Computed values

Formula  Space group  Case  Theory  Remark  Result  observed
gas-phase dissociation InF3(NCMe) → InF3 + MeCN  -  NCMe: acetonitrile  B2GP-PLYP-D3(BJ)//ωB97X-D3(BJ)  not checked against measurements  D_0 1.18 eV  -
Ru2Si  Pnma, No. 62  free-standing 0.62 nm thick (001) film, 10-atomic-layer slab, both surfaces Si-terminated, unrelaxed spacing of 0.24 Å to the subsurface Ru layer, T = 300 K, transport along [010]  PBEsol on rescaled r²SCAN geometries  not checked against measurements  Sharvin conductance per unit width with E_F shifted by -0.2 eV 5.82 G₀/nm; Sharvin conductance per unit width with E_F shifted by -0.1 eV 4.84 G₀/nm; Sharvin conductance per unit width with E_F shifted by +0.1 eV 6.28 G₀/nm; Sharvin conductance per unit width with E_F shifted by +0.2 eV 6.72 G₀/nm  -
the aqueous cleavage of the Si-Cl bond of SiH2(SiH3)-Cl (a cluster model of silicon after a halogen's etch) by OH⁻  -  3 further explicit waters, etchant at 1 mol/L, direct path with no adduct  ωB97M-V/C-PCM//B3LYP-D4  this method missed its lab check; no saddle was found, so a constrained structure stands in for it; in ωB97M-V/SMD it lies below a neighboring minimum, so is no barrier from that side  ΔG(separated reactants → TS, 25 °C) for concerted Si–O formation, Si–Cl cleavage and H transfer 33.2 kJ mol⁻¹  -
a-InGaZnO4 model prepared by cooling at 270 K/ps  -  O atom (bonded to 1 In, 1 Ga and 2 Zn at 1.87 to 2.39 Å), defect-free, melt-quenched sample 2  LAK on r²SCAN geometries  such values missed their lab check; a learned potential made the glass  ¹⁷O quadrupolar coupling constant C_Q 1.60 MHz  -
Mo(110) with half a monolayer of O adsorbed at three-fold hollows in a (2×1) pattern  -  surface Mo atom (bonded to 2 O and 10 Mo, and to O of the adsorbate; 1.1 Å below the adsorbate-free surface's top heavy atom) beside intact adsorbed CF3COOH, surface coverage 0.89 nm⁻²  r²SCAN+rVV10  at best metastable, as a reacted form is lower  smallest bond length d(Mo–O) 2.07 angstrom; d_max(Mo–O) 2.09 angstrom; shortest Mo-Mo bond distance 2.61 angstrom; Mo-Mo bond length (max) 3.18 angstrom; length of the Mo-O bond to the adsorbed species 2.26 angstrom  -
gas-phase reaction Al(N(CH3)2)2(dmap) → Al(CH3N(CH3)CH2CH(CH2)O)(N(CH3)2) + HN(CH3)2  -  dmap: 1-dimethylamino-2-propoxide  PBE0-D3(BJ)  the same calculation in ωB97M-V missed its lab check on main-group barriers  single-step activation enthalpy at 298 K 205.4 kJ mol⁻¹; Eyring activation entropy at 298 K and 1 bar (single step) -20 J/(mol K)  -
Y/Nb co-substituted Pca2₁ HfO2 (Y on 12.5% of cation sites, Nb on 12.5% of cation sites)  -  zero external stress, single Hf24Y4Nb4O64 SQS cell, concerted ferroelectric switching via tetragonal geometry  r²SCAN+rVV10  not checked against measurements  polarization switching barrier 50.0 meV per formula unit; ΔE(reversed − initial), same dopant site occupancy -3.2 meV per formula unit; half of the polarisation reversal 2P_s along the c-axis 53.6 μC cm⁻²  -
Cu(111): SiH3OC(CH3)(CHC(CH3)(O))* -> SiH2OC(CH3)(CHC(CH3)(O))* + H*  -  -  rev-vdW-DF2  it probably has a faster way to split  Si-H bond length in the transition state (breaking bond) 1.79 angstrom; transition-state imaginary-mode wavenumber with immobile slab atoms, sign dropped 63 cm⁻¹; net Bader charge on the adsorbate in the activated complex -0.23 e; ZPVE correction to the forward barrier height -0.05 eV  -
dissociation of adsorbed CH3C(O)CC(CH3)O into adsorbed CH3CCC(CH3)O and O on the Al/Ni-terminated NiAl(110) surface  -  -  rev-vdW-DF2  -  C-O bond length in the transition state (breaking bond) 1.81 angstrom; transition-state imaginary-mode wavenumber with immobile slab atoms, sign dropped 381 cm⁻¹; net Bader charge on the adsorbate in the activated complex -2.32 e; ZPVE correction to the forward barrier height -0.09 eV  -
clean Ru(0001)  -  reaction HfCp(NMe2)3 → C11H22HfN3* + H* (by C-H scission; HfCp(NMe2)3 = (cyclopentadienyl)tris(dimethylamido)hafnium) at a full inhibitor layer of ethanethiol (bound by EtSH → C2H5S* + ½ H2; 6.3 per nm²), less one molecule per cell,, 10 Pa gas pressure, 1.57 nm² cell  transition-state theory on optB88-vdW//r²SCAN+rVV10  not checked against measurements; an unconfirmed saddle; the inhibitors move aside, over an unknown barrier; with estimated vibrations  Arrhenius activation energy of the reaction from the adsorbed state at 250 °C 1.72 eV; lg(k/s⁻¹) for the reaction starting from the adsorbed state, 250 °C -8.2; log10 of the reaction probability at 250 °C -20.2  -
one Mo atom on free-standing monolayer 1T-PtSe2 with one Pt vacancy  -  -  rev-vdW-DF2 on r²SCAN+rVV10 geometries  the same calculation in r2SCAN+rVV10 missed its lab check  relative energy of the permeation transition state (reference: isolated atom) -3.29 eV; energy change from an adatom on the pristine sheet to the transition state for crossing the sheet -1.40 eV  -
amorphous multicomponent oxide with In, Ga and Zn cations in a mole ratio of 5:1:3  -  O atom (bonded to 4 In; 2.70 Å from the defect) at interstitial H (charge +1; as a hydroxyl; nearest metals Zn at 2.2 Å, Ga at 2.4 Å, In at 2.5 Å, In at 2.8 Å and In at 2.9 Å)  HSE06 on r²SCAN geometries  such values missed their lab check; a learned potential made the glass  ¹⁷O quadrupolar coupling constant C_Q -1.43 MHz  -
NiSi2(111) slab  Fm-3m, No. 225  outer planes as cut: Si/Si/Ni/Si at depths of 0.0/1.6/2.4/3.1 Å  r²SCAN+rVV10//rev-vdW-DF2  not checked against measurements  work function Φ 5.28 eV  NiSi2 (Fm-3m): work function = 5.03 eV
rearranged form of α-cristobalite SiO2(101) with NH2, after replacing 2.5 NH2 per nm² by Cl  -  in-plane supercell area: 1.63 nm2  r²SCAN+rVV10  the surface is metastable, as it has a lower form  E_vac(modified) − E_vac(unmodified), each relative to the potential deep in the slab 1.24 eV  -
one Au atom on free-standing monolayer 1T-SnS2 with two S vacancies, one in each face and as close as they can be  -  -  r²SCAN+rVV10  not checked against measurements; leaving the opening costs more  penetration barrier through the sheet from the landing site 0.88 eV  -
silicon-rich amorphous SiN:H network in which H makes up 13% of the atoms (Si52N56H16 cell)  -  reaction Si-N + NH3 → Si-NH2 + H-N of one molecule with one Si-N bond, bare site, one typical 1.75 Å bond, target Si with 4 N neighbors, leaving N with 3 Si neighbors, angles to the bond 118° and 127°  r²SCAN+rVV10  the glass is a bond-switching model  q_Bader(attacked Si) 3.08 e; Bader charge on the leaving N atom -2.30 e  -
second intermediate in the aqueous cleavage of the Ta-O bond of TaO(OH)2-OTaO(OH)2 (a cluster model of Ta2O5) by two HF  -  3 further explicit waters, etchant at 1 mol/L, its parts already together, a path on which the metal first binds the new group; at this point: with the bond whole and a new group other than water on the metal  ωB97M-V/SMD//B3LYP-D4  -  Ta–O(leaving group) Wiberg bond index 0.67; IAO charge on the central Ta atom 1.96 e; IAO partial charge of the leaving oxygen atom -0.81 e  -
gas-phase ion-pair formation e⁻ + Rh(MeCp)(CO) → Rh(MeCp)⁻ + CO⁺ + e⁻  -  -  ωB97M-V//ωB97X-D3(BJ)  not checked against measurements; a ground state's spin is unsure  thermochemical threshold at 0 K 15.50 eV  -
non-crystalline Ga-Zn oxide of metal composition Ga:Zn = 5:1  -  O atom (bonded to 3 Ga at 1.81 to 2.18 Å), defect-free, melt-quenched sample 2  HSE06 on r²SCAN geometries  such values missed their lab check; a learned potential made the glass  ¹⁷O quadrupolar coupling constant C_Q -4.92 MHz  -
a parallel bilayer of InSe in AbbA BccB stacking  -  under a vertical pressure of 1 GPa, sites lettered from the bottom, anions in capitals  r²SCAN+rVV10  not checked against measurements  interlayer distance between facing atomic planes 2.947 angstrom; electrostatic potential difference (vacuum above minus vacuum below) -3.5 mV; in-plane rigid-layer mode frequency 15.9 cm⁻¹; interlayer breathing mode frequency in the rigid-layer approximation 28.9 cm⁻¹; interlayer electrostatic potential difference (top minus bottom, averaged over each layer's atoms) -4.1 mV; interlayer charge transfer (electrons moved from the lower to the upper layer) 0.51 ×10¹² cm⁻²  -
Si2N2O  Cmc21  B on Si's site next to P on Si's site, charge 0  DFT (r2SCAN)  -  avg. Bader charge (2 Si sites, 3.4 Å from defect center) 3.13 e; avg. Bader charge (2 Si sites, 3.7 Å from defect center) 3.12 e; avg. Bader charge (2 Si sites, 3.8 Å from defect center) 3.12 e; Q_N (Bader, single atom at r = 3.9 Å from the defect centre) -2.31 e; Q_Si (Bader, single atom at r = 4.1 Å from the defect centre) 3.12 e  -
gas-phase dissociative electron attachment e⁻ + SiH2(NHtBu) → SiH2⁻ + NHtBu  -  -  B2GP-PLYP-D3(BJ)//ωB97X-D3(BJ)  not checked against measurements  thermochemical threshold at 0 K 2.28 eV  -
fluorine-passivated α-Al2O3(0001) with 10.2 fluorine atoms per nm²  -  reaction Al(PMe3)* + 3 F* → Al vacancy + AlF3(PMe3)(g) at a top Al atom (originally bonded to 3 F and 3 O), surface: rebuilt, cell area: 1.37 nm²  rev-vdW-DF2//r²SCAN+rVV10  not checked against measurements; a state may be metastable; the starting site has a lower form; the surface has many rebuilt forms, and lower ones may exist  ΔE_des of the etch product 4.48 eV  -
gaseous AsH3  -  name: arsine  binary-encounter-Bethe (BEB) theory on Hartree-Fock orbitals with an ωB97M-V threshold  not checked against measurements  total ionization cross section at an incident electron energy of 100 eV 4.78 Å²; total ionization cross section at an incident electron energy of 200 eV 3.49 Å²; total ionization cross section at an incident electron energy of 500 eV 1.91 Å²; total ionization cross section at an incident electron energy of 1000 eV 1.13 Å²  -
native cobalt oxide, modelled as wurtzite CoO(0001) with 5.7 bridging OH/nm²  -  MoCl5 adsorbed on a full inhibitor layer of acetylacetone (enol) (bound by Hacac + OH* → C5H7O2* + H2O; 2.8 per nm²), 1.40 nm² periodic slab model  transition-state theory on optB88-vdW//r²SCAN+rVV10  not checked against measurements; a surface atom is drawn up, over an unknown barrier; its electronic state is in doubt; this method nearly closes the oxide's gap; with estimated vibrations  Arrhenius desorption activation energy of the intact molecule at 400 °C 3.21 eV; 250 °C rate constant for desorption as the intact molecule, as log10(k/s⁻¹) -13.3; 400 °C rate constant for desorption as the intact molecule, as log10(k/s⁻¹) -6.3; 550 °C rate constant for desorption as the intact molecule, as log10(k/s⁻¹) -2.0  -
transition state of the gas-phase insertion MoH2Cp2 + SiCl2 → MoH(SiHCl2)Cp2  -  singlet pathway  ωB97X-D3(BJ)  -  breaking Mo–H bond length 2.64 angstrom; Mo–H Mayer BO (bond being broken) 0.14; length of the forming Mo–Si bond 2.34 angstrom; Mo–Si Mayer bond order (forming bond) 1.00; length of the forming Si–H bond 1.51 angstrom; Si–H Mayer bond order (forming bond) 0.80  -
wurtzite GaN  P63mc  interstitial Si, charge +4, no free-carrier scattering, 1e20 defects/cm³, averaged over directions  r²SCAN + T-matrix and Boltzmann transport  this method missed its lab check on dopants that give free carriers; the defect's scattering is probably a little low  phononic thermal conductivity k_ph at 200 K 118 W m-1 K-1; phononic thermal conductivity k_ph at 400 K 62.1 W m-1 K-1; phononic thermal conductivity k_ph at 600 K 45.6 W m-1 K-1  -
H interstitial near the amorphous Al2O3/amorphous InGaZnO4 interface  -  on the a-InGaZnO4 side, 0.5 Å from interface 1, bonds: 1 O at charge +1, 1 Ga and 1 Zn at charge -1  HISS  one site in one model; one charge is only metastable; the same calculation in HSE06 missed its lab check  Fermi level above the amorphous InGaZnO4 VBM at which charge states +1 and 0 have equal formation energy 6.68 eV; Fermi level above the amorphous InGaZnO4 VBM at which charge states +1 and -1 have equal formation energy 4.54 eV  -
the gas-phase dissociative electron attachment e⁻ + AlH → Al⁻ + H  -  -  ωB97M-V//ωB97X-D3(BJ)  not checked against measurements  thermochemical threshold at 0 K 2.80 eV  -
asymmetric 52.2° grain boundary (3 -4 0)/(2 -11 10) (Σ75) in fcc Al  -  -  DFT-PBEsol  not checked against measurements  grain boundary energy 0.55 J m-2  -
F⁻ production by DEA to gas-phase Si2F6 with SiF3SiF2 as the neutral fragment  -  parent molecule: hexafluorodisilane  PBE0-D3(BJ)//ωB97X-D3(BJ)  not checked against measurements  thermochemical threshold at 0 K 3.34 eV  -
tetragonal BaO3Ti  -  point defect Hf_Ba  DD-RSH-CAM  the perfect host is probably unstable at 0 K  zero-phonon transition energy for hole capture by the q = +1 defect 3.63 eV; structural relaxation energy after a defect of charge +1 captures a hole 1.30 eV; ⟨ħω⟩ (h⁺ capture, initial q = +1) 79 meV; lower bound to the Huang-Rhys S factor for hole capture at a centre in charge state +1 16.4; classical barrier ΔE_b for non-radiative hole capture in the +1 charge state 1.04 eV; E_em (radiative h⁺ capture, initial charge +1) 2.33 eV  -